Simulation summary

| compound | symmetry | case | method | remark | result |
|---|---|---|---|---|---|
| In6SnP4As2Sb | C2, #5 | pair in the far arrangement | HSE06 | - | calculated energy gap between occupied and unoccupied states 0.000 eV |
| Pb3CdSeTe3 | Amm2, #38 | Pb-site Al (next to 2 Se and 4 Te), on 1 of 12 sublattice sites | optB88-vdW | - | calculated energy gap between occupied and unoccupied states 0.000 eV |
| RaCdSbF | P4/nmm, #129 | Sb-site Sn, on 1 of 8 sublattice sites | r2SCAN+rVV10+SOC | - | calculated energy gap between occupied and unoccupied states 0.000 eV |
| VMo2CrO6 | R3, #146 | Cr-site W, on 1 of 4 sublattice sites | HSE06 | doubtful: the moment doesn't fit the electron count, so bands are partly filled on this k-mesh | calculated energy gap between occupied and unoccupied states 0.000 eV; total spin moment per cell 2.25 μ_B; largest local magnetic moment (spin contribution) 2.532 μ_B |
| Mg2CdZnTe4 | I-42m | Sb substituting for Cd, 1 in 4 | revTPSS | - | calculated energy gap between occupied and unoccupied states 0.000 eV |
| TiRuAl2 | F-43m, #216 | neutral Ti on the Ru site, 32-atom host supercell | PBEsol | doubtful: the moment doesn't fit the electron count, so bands are partly filled on this k-mesh | calculated energy gap between occupied and unoccupied states 0.000 eV |
| Ga4Al3As6Sb | Cm, #8 | neutral As on the Al site (site 1 of 3), 56-atom host supercell | PBE0-1/3 | - | calculated energy gap between occupied and unoccupied states 1.287 eV; total spin moment per cell 0.000 μ_B; largest local magnetic moment (spin contribution) 0.000 μ_B |
| ordered Sn0.125Ge0.75Si0.125 | Pm, #6 | - | GFN1-xTB (tight binding) | - | calculated energy gap between occupied and unoccupied states 0.000 eV |
| CrHfCN | Cm, #8 | neutral Cr vacancy, 32-atom host supercell | HSEsol | doubtful: the moment doesn't fit the electron count, so bands are partly filled on this k-mesh | calculated energy gap between occupied and unoccupied states 0.000 eV; total spin moment per cell 5.5 μ_B; largest local magnetic moment (spin contribution) 2.720 μ_B |
| ZrSnSe4 | Pmn2_1, #31 | Zr-site Ti, on 1 of 4 sublattice sites | rev-vdW-DF2 | - | calculated energy gap between occupied and unoccupied states 0.000 eV |
| Ga2AlSb3 | Pmm2, #25 | Ga-site Cd (site 2 of 3), on 1 of 8 sublattice sites | PBEsol+D3(BJ) | - | calculated energy gap between occupied and unoccupied states 0.000 eV |
| Na2AcSbTe4 | P2/m, #10 | Te-site Bi (next to 2 Ac, 3 Na and 1 Sb), on 1 of 16 sublattice sites | SCAN+rVV10 | - | calculated energy gap between occupied and unoccupied states 0.000 eV |
| Ba3SiO5 | I4/mcm | Mo substituting for Si, 1 in 4 | GW (G0W0@r2SCAN) | - | calculated energy gap between occupied and unoccupied states 1.837 eV |
| SC16 GaAs | - | Ga-site Zn, on 1 of 16 sublattice sites | r²SCAN | - | calculated energy gap between occupied and unoccupied states 0.000 eV |
| CuC2N3 | Cmcm, #63 | Cu-site Ir, on 1 of 6 sublattice sites | HSE06+D3(BJ) | - | calculated energy gap between occupied and unoccupied states 1.052 eV; total spin moment per cell 2 μ_B; largest local magnetic moment (spin contribution) 1.448 μ_B |
| ZrSn3S7Se | P3m1, #156 | neutral interstitial Li atom, 36-atom host supercell | LDA | - | calculated energy gap between occupied and unoccupied states 0.000 eV |
| VTaO4 | P2/c, #13 | neutral vanadium on the Ta site, 24-atom host supercell | HSE06 | - | calculated energy gap between occupied and unoccupied states 1.272 eV; total spin moment per cell 8 μ_B; largest local magnetic moment (spin contribution) 1.648 μ_B |
| GaAl5N3P3 | P3m1, #156 | Ga-site Hg, on 1 of 4 sublattice sites | OFR2 | - | calculated energy gap between occupied and unoccupied states 0.000 eV |
| In2AlPSb2 | P3m1, #156 | neutral Sb vacancy (site 1 of 4), 48-atom host supercell | PBEsol | doubtful: the moment doesn't fit the electron count, so bands are partly filled on this k-mesh | calculated energy gap between occupied and unoccupied states 0.000 eV |
| Ta2Nb4VN7 | P-6m2, #187 | Ta-site Hf, 16.7% Hf substitution | r²SCAN | - | calculated energy gap between occupied and unoccupied states 0.000 eV |
| HfZr2SnSe8 | P-3m1, #164 | Sn-site vanadium, on 1 of 4 sublattice sites | LDA | - | calculated energy gap between occupied and unoccupied states 0.000 eV |
| Ti4AlN3 | P63/mmc | P substituting for N (site 2 of 2), 16.7% P | HSE06 | - | calculated energy gap between occupied and unoccupied states 0.000 eV |
| CaCo2P2 | P3_221, #154 | - | LDA | - | calculated energy gap between occupied and unoccupied states 0.028 eV |
| BaTi2AlO6 | Cm, #8 | - | HSE12 | - | calculated energy gap between occupied and unoccupied states 2.404 eV; largest local magnetic moment (spin contribution) 0.893 μ_B |
| Ba4SrAu | P21/m | Ga substituting for Au, 1 in 4 | LDA | - | calculated energy gap between occupied and unoccupied states 0.000 eV |
| ordered Mg0.5Zn0.5Se | Cm, #8 | Zn-site Al (site 1 of 2), biaxially strained by +0.8% in the (10-10) plane ({211} in cubic notation), substituted fraction 1/8 | DD-r2SCANH | - | calculated energy gap between occupied and unoccupied states 0.000 eV |
| InGa5P3As3 | P3m1 | neutral Ga vacancy (site 5 of 5), 36-atom cell | r²SCAN | - | calculated energy gap between occupied and unoccupied states 0.000 eV |
| ordered InP0.5Sb0.5 | Ima2, #46 | - | HSE06 | - | calculated energy gap between occupied and unoccupied states 0.071 eV |
| HfSn2GeO8 | Cmmm, #65 | neutral Sn vacancy, 24-atom host supercell | HISS | - | calculated energy gap between occupied and unoccupied states 2.042 eV; total spin moment per cell 4 μ_B; largest local magnetic moment (spin contribution) 0.978 μ_B |
| Cu2TlAlSe4 | I-4, #82 | Al-site Zn, on 1 of 4 sublattice sites | LDA | - | calculated energy gap between occupied and unoccupied states 0.000 eV |
| ordered MgSe0.5Te0.5 | P4/mmm, #123 | Se-site Sb, 25% Sb substitution | PBEsol | - | calculated energy gap between occupied and unoccupied states 0.000 eV |
| hexagonal YInO3 | P6_3cm, #185 | Y-site Pb (site 2 of 2), on 1 of 6 sublattice sites | DD-RSH-CAM | - | calculated energy gap between occupied and unoccupied states 1.639 eV; total spin moment per cell 1 μ_B; largest local magnetic moment (spin contribution) 0.308 μ_B |